Computed values

At the optB88-vdW//rev-vdW-DF2 level, the reaction SiF2CH3* → CH3* + SiF2* on Si-terminated MnP-type RhSi(011) (axes b < a < c) (remark: not checked against measurements) shows a reaction energy at infinite separation of the adsorbed species of -0.45 eV.